DFT results

the reactant complex of the gas-phase insertion IrH(CO)4 + SiCl2 → Ir(SiHCl2)(CO)4 (singlet) was studied in r2SCAN-D4//ωB97X-D3(BJ) (remark: not checked against measurements), where its relative enthalpy ΔH at 298 K (isolated reactants taken as zero) equals -15.6 kJ/mol.
Within r2SCAN-D4//ωB97X-D3(BJ), the pre-reactive complex for the protonolysis reaction Al(C2H5)2(OH) + H2O → Al(C2H5)(OH)2 + C2H6 in the gas phase (2S+1 = 1) (remark: not checked against measurements) is found to have a relative enthalpy ΔH at 298 K (isolated reactants taken as zero) of -75.8 kJ/mol.
Within PW6B95-D3(BJ)//ωB97X-D3(BJ), the product complex of the gas-phase abstraction Ru(C2H5)Cp(CO)2 + O → Ru(C2H4)Cp(CO)2 + OH (on the triplet surface) (remark: not checked against measurements) is found to have a relative enthalpy ΔH at 298 K (isolated reactants taken as zero) of -146.4 kJ/mol.
the product complex of the gas-phase protolysis Rh(EtCp)(chd) + HBr → Rh(chd)Br + EtCpH (singlet; EtCpH: 1-ethylcyclopentadiene, chd: 1,3-cyclohexadiene) was studied in PBE0-D3(BJ)//ωB97X-D3(BJ) (remark: not checked against measurements), where its relative enthalpy ΔH at 298 K (isolated reactants taken as zero) equals -41.8 kJ/mol.
the reactant complex of the gas-phase addition MoO2Cl2 + SiH3N(CH3)2 → MoO(N(CH3)2)(SiH3O)Cl2 (2S+1 = 1) was studied in PBE0-D3(BJ)//ωB97X-D3(BJ) (remark: not checked against measurements), where its relative enthalpy ΔH at 298 K (isolated reactants taken as zero) equals -58.0 kJ/mol.
Within PW6B95-D3(BJ)//ωB97X-D3(BJ), the reactant complex of the gas-phase addition Mo((CH3)3CN)2Cl2 + CH3OH → Mo((CH3)3CNH)((CH3)3CN)(CH3O)Cl2 (singlet) (remark: not checked against measurements) is found to have a relative enthalpy ΔH at 298 K (isolated reactants taken as zero) of -46.3 kJ/mol.
Within ωB97M-V//ωB97X-D3(BJ), the product complex of the gas-phase ligand exchange Co(acac)2 + AlH(CH3)2 → CoH(acac) + Al(acac)(CH3)2 (quartet; acac: acetylacetonate) (remark: not checked against measurements) is found to have a relative enthalpy ΔH at 298 K (isolated reactants taken as zero) of -140.5 kJ/mol.
Within PW6B95-D3(BJ)//ωB97X-D3(BJ), the reactant complex of the gas-phase abstraction MoH2(EtCp)2 + OH → MoH(EtCp)2 + H2O (doublet) (remark: not checked against measurements) is found to have a relative enthalpy ΔH at 298 K (isolated reactants taken as zero) of -138.8 kJ/mol.
Within ωB97M-V//ωB97X-D3(BJ), the reactant complex (RC) of the oxidative addition CuI(g) + N2H4(g) → Cu(NH2)2I(g) (2S+1 = 1) (remark: not checked against measurements) is found to have a relative enthalpy ΔH at 298 K (isolated reactants taken as zero) of -144.1 kJ/mol.
Within ωB97M-V//ωB97X-D3(BJ), the reactant complex of the gas-phase protolysis NiCp2 + PH3 → Ni(PH2)Cp + CpH (triplet) (remark: not checked against measurements) is found to have a relative enthalpy ΔH at 298 K (isolated reactants taken as zero) of -5.0 kJ/mol.
Within PBE0-D3(BJ)//ωB97X-D3(BJ), the reactant complex of the gas-phase reaction MoO2(acac)2 + SiH(NH2)3 → MoH(O)(OSi(NH2)3)(acac)2 (singlet; second reactant: a molecular model of a hydride on nitride; surface modeled: silicon nitride; acac: acetylacetonate) (remark: not checked against measurements) is found to have a relative enthalpy ΔH at 298 K (isolated reactants taken as zero) of -31.2 kJ/mol.
the reactant complex of the gas-phase oxidative addition RhCp(CO) + HBr → RhHCpBr(CO) (2S+1 = 1) was studied in r2SCAN-D4//ωB97X-D3(BJ) (remark: not checked against measurements), where its relative enthalpy ΔH at 298 K (isolated reactants taken as zero) equals -81.7 kJ/mol.
the initial complex formed between PtCl2(CO)2 and SiHCl in the gas phase en route to the insertion product Pt(SiHCl2)Cl(CO)2 (2S+1 = 1) was studied in r2SCAN-D4//ωB97X-D3(BJ) (remark: not checked against measurements), where its relative enthalpy ΔH at 298 K (isolated reactants taken as zero) equals -62.7 kJ/mol.
the product complex of the gas-phase ligand exchange MoO2(acac)2 + Zn(C2H5)2 → MoO2(C2H5)(acac) + Zn(C2H5)(acac) (singlet; acac: acetylacetonate) was studied in PBE0-D3(BJ)//ωB97X-D3(BJ) (remark: not checked against measurements), where its relative enthalpy ΔH at 298 K (isolated reactants taken as zero) equals -101.9 kJ/mol.
Within ωB97M-V//ωB97X-D3(BJ), the reactant complex of the gas-phase protolysis Ir(MeCp)(chd) + HBr → Ir(chd)Br + MeCpH (singlet; MeCpH: 1-methylcyclopentadiene, chd: 1,3-cyclohexadiene) (remark: not checked against measurements) is found to have a relative enthalpy ΔH at 298 K (isolated reactants taken as zero) of -25.8 kJ/mol.
an intermediate of the gas-phase ligand exchange MgCp2 + AlCl3 → MgCpCl + AlCpCl2 (singlet, with both the reactant and the product bonds) was studied in PW6B95-D3(BJ)//ωB97X-D3(BJ) (remark: not checked against measurements), where its relative enthalpy ΔH at 298 K (isolated reactants taken as zero) equals -125.2 kJ/mol.
Within r2SCAN-D4//ωB97X-D3(BJ), the reactant complex of the gas-phase abstraction Pt(MeCp)(CH3)3 + Br → Pt(MeCp)(CH2)(CH3)2 + HBr (doublet) (remark: not checked against measurements) is found to have a relative enthalpy ΔH at 298 K (isolated reactants taken as zero) of -104.8 kJ/mol.
Within ωB97M-V//ωB97X-D3(BJ) (ωB97X-V for some structures), the gas-phase MoHCl4 + AlH3 ligand-exchange product complex before dissociation into MoH2Cl3 and AlH2Cl (spin-1/2 state) (remark: not checked against measurements) is found to have a relative enthalpy ΔH at 298 K (isolated reactants taken as zero) of -263.6 kJ/mol.
the product complex of the gas-phase abstraction Rh(C2H4)2(acac) + O → Rh(CH3C(O)CHC(CH2)O)(C2H4)2 + OH (triplet; acac: acetylacetonate) was studied in PW6B95-D3(BJ)//ωB97X-D3(BJ) (remark: not checked against measurements), where its relative enthalpy ΔH at 298 K (isolated reactants taken as zero) equals -147.1 kJ/mol.
Within PW6B95-D3(BJ)//ωB97X-D3(BJ), the entrance-channel complex of the gas-phase SiH3N(CH3)2 + TiCl4 → SiH2ClN(CH3)2 + TiHCl3 exchange reaction (2S+1 = 1) (remark: not checked against measurements) is found to have a relative enthalpy ΔH at 298 K (isolated reactants taken as zero) of -47.3 kJ/mol.
the reactant complex of the gas-phase oxidative addition NiCl2 + SiH2Cl2 → Ni(SiH2Cl)Cl3 (triplet) was studied in PBE0-D3(BJ)//ωB97X-D3(BJ) (remark: not checked against measurements), where its relative enthalpy ΔH at 298 K (isolated reactants taken as zero) equals -42.0 kJ/mol.
the reactant complex of the gas-phase reaction Mo(cyclo[CH2CHCHCHCHCHCH])(CO)2 + Si(OH)(NH2)3 → MoH(cyclo[CH2CHCHCHCHCHCH])(OSi(NH2)3)(CO)2 (singlet; second reactant: a molecular model of a silanol on nitride; surface modeled: silicon nitride) was studied in PBE0-D3(BJ)//ωB97X-D3(BJ) (remark: not checked against measurements), where its relative enthalpy ΔH at 298 K (isolated reactants taken as zero) equals -135.9 kJ/mol.
Within r2SCAN-D4//ωB97X-D3(BJ), the reactant complex of the gas-phase addition WO2Cl2 + SiCl(CH3)3 → WO(Si(CH3)3(O))Cl3 (singlet) (remark: not checked against measurements) is found to have a relative enthalpy ΔH at 298 K (isolated reactants taken as zero) of -17.8 kJ/mol.
Within PW6B95-D3(BJ)//ωB97X-D3(BJ), the product complex of the gas-phase ligand exchange CoCl2 + Al(N(CH3)2)3 → Co(N(CH3)2)Cl + Al(N(CH3)2)2Cl (quartet state) (remark: not checked against measurements) is found to have a relative enthalpy ΔH at 298 K (isolated reactants taken as zero) of -228.2 kJ/mol.